Calculated properties

Within PET-OMAD-S (machine-learned potential), Ca2SeH2 (I4/mmm) is found to have a bulk modulus of 59 GPa.